Q: What does RPBE//rev-vdW-DF2 give for the reaction H2O* → OH* + H* on Ru(0001) precovered with 1.3 dmpd per nm² (1.59 nm² cell, dmpd: 2,4-dimethylpentadienyl) (remark: any barrier to entering the layer is left out)?
A: The ETS − E(gas-phase reactant) is 0.66 eV.

Q: What does r2SCAN+rVV10//rev-vdW-DF2 give for TaBr5(a) → TaBr4(a) + Br(a) on Si-terminated TaSi2(10-12) predosed to a coverage of 7.9 Cl atoms/nm² (A = 1.53 nm²) (remark: the same calculation in rev-vdW-DF2 missed its lab check on clean surfaces' barriers; the surface itself rearranges; counts from the reactant's rearranged layer; the top may be too high, as its layer is in a higher form than the reactant's; may include a further rebuilding of the surface)?
A: The ETS − E(gas-phase reactant) is 0.75 eV.

Q: What does rev-vdW-DF2 give for the reaction Co(CH2CHCH2)(CO)3* → Co(CO)3* + CH2CHCH2* on Co/Si-terminated CoSi(100) precovered with 5.1 I per nm² (1.56 nm² cell) (remark: this method missed its lab check on clean surfaces' barriers; any barrier to entering the layer is left out)?
A: The ETS − E(gas-phase reactant) is 0.30 eV.

Q: What does RPBE//rev-vdW-DF2 give for bond scission HCHO* → CH2* + O* on Mo(110) bearing 1.1 coadsorbed toluene per nm² (A = 1.75 nm²) (remark: any barrier to entering the layer is left out)?
A: The ETS − E(gas-phase reactant) is -1.15 eV.

Q: What does rev-vdW-DF2 give for the loss of H from Rh(acac)(CO)2* to give Rh(CH3C(O)CHC(CH2)O)(CO)2* and H* on Rh(111) precovered by CH3 at 6.4 per nm² (1.57 nm² cell, acac: acetylacetonate) (remark: this method missed its lab check on clean surfaces' barriers; the barrier may be too high, as the path starts above the reactants' lowest state; any barrier to entering the layer is left out)?
A: The ETS − E(gas-phase reactant) is -1.23 eV.

Task: estimate the rev-vdW-DF2 result for the reaction HCOOH* → COOH* + H* on Ir(211) precovered with 1.6 hfac per nm² (1.82 nm² cell, hfac: hexafluoroacetylacetonate) (remark: this method missed its lab check on clean surfaces' barriers; the barrier may be too high, as the path starts above the reactants' lowest state; the path may rise further; any barrier to entering the layer is left out; only an estimate, as no saddle converged).
Answer: ETS − E(gas-phase reactant) -0.89 eV

Task: estimate the RPBE//rev-vdW-DF2 result for the reaction TaF5* → TaF4* + F* on Al-terminated Al3Ta(110) precovered with 17.2 Al per nm² (1.4 nm² cell).
Answer: ETS − E(gas-phase reactant) 0.56 eV and ΔETS relative to the clean surface (gas-phase reference for both) 1.37 eV

Q: What does RPBE//rev-vdW-DF2 give for the reaction C2H2* → 2 CH* on Al-terminated θ-CuAl2(001) precovered with 5.5 N per nm² (A = 1.46 nm²) (remark: the barrier may be too high, as the path starts above the reactants' lowest state; the surface itself rearranges; the layer rearranges into a higher form than its reference, and a lower one may exist; any barrier to entering the layer is left out)?
A: The ETS − E(gas-phase reactant) is -0.25 eV.

Q: What does optB88-vdW//rev-vdW-DF2 give for dissociation of adsorbed SiH3N(CH3)2 into adsorbed N(CH3)2 and SiH3 on the Si-terminated (111) surface of C54 TiSi2 carrying 1.7 C6H6 per nm² (A = 1.82 nm²) (remark: the same calculation in rev-vdW-DF2 missed its lab check on clean surfaces' barriers; the barrier may be too high, as the path starts above the reactants' lowest state; any barrier to entering the layer is left out)?
A: The ETS − E(gas-phase reactant) is -0.72 eV.

Task: estimate the rev-vdW-DF2 result for AlH(CH3)2(a) → Al(CH3)2(a) + H(a) on Al-terminated Al3Ti(110) predosed to a coverage of 8.6 Br atoms/nm² (A = 1.4 nm²) (remark: this method missed its lab check on clean surfaces' barriers; the layer has a lower arrangement that the search missed; the surface itself rearranges; counts from the reactant's rearranged layer; may include a further rebuilding of the surface; a lower path, on which other bonds change too, may exist; any barrier to entering the layer is left out).
Answer: ETS − E(gas-phase reactant) -0.55 eV

Task: estimate the RPBE//rev-vdW-DF2 result for the MoO2Br–Br bond-breaking step MoO2Br2* → MoO2Br* + Br* on Si-terminated t-MoSi2(112) with 6.5 CH3 nm⁻² preadsorbed (A = 1.24 nm²) (remark: the layer has a lower arrangement that the search missed; the saddle has no imaginary mode on a rigid slab; the surface itself rearranges; the layer rearranges into a higher form than its reference, and a lower one may exist; may include a further rebuilding of the surface).
Answer: ETS − E(gas-phase reactant) 1.67 eV and ΔETS relative to the clean surface (gas-phase reference for both) 2.99 eV

Task: estimate the rev-vdW-DF2 result for the reaction CO* → C* + O* on Si-terminated tetragonal WSi2(112) precovered with 9.6 CO per nm² (A = 1.24 nm²) (remark: this method missed its lab check on clean surfaces' barriers; the layer has a lower arrangement that the search missed; the surface itself rearranges; the search may have missed a lower arrangement of the layer; may include a further rebuilding of the surface; the layer is metastable).
Answer: ETS − E(gas-phase reactant) 0.49 eV and ΔETS relative to the clean surface (gas-phase reference for both) 0.47 eV

Q: What does RPBE//rev-vdW-DF2 give for the reaction SiH2I2* → SiHI2* + H* on Si-terminated PtSi(011) (axes b < a < c) precovered with 6.3 I per nm² (1.58 nm² cell)?
A: The ETS − E(gas-phase reactant) is 3.55 eV.

Task: estimate the RPBE//rev-vdW-DF2 result for the Si3H8* → SiH3SiHSiH3* + H* reaction on dmap-precovered (1.9 dmap/nm²) NiSi(111) with Ni/Si termination (1.54 nm² cell, dmap: 1-dimethylamino-2-propoxide) (remark: the layer has a lower arrangement that the search missed; any barrier to entering the layer is left out).
Answer: ETS − E(gas-phase reactant) 0.83 eV

Task: estimate the RPBE//rev-vdW-DF2 result for the reaction NiCl2* → NiCl* + Cl* on Al/Ni-terminated NiAl(110) precovered with 22.4 Ni per nm² (0.94 nm² cell) (remark: the saddle has no imaginary mode on a rigid slab; the surface itself rearranges; the program warned about an electronic state; the layer rearranges into a higher form than its reference, and a lower one may exist; the saddle is mainly another motion than the bond's breaking).
Answer: ETS − E(gas-phase reactant) -2.91 eV and ΔETS relative to the clean surface (gas-phase reference for both) -1.27 eV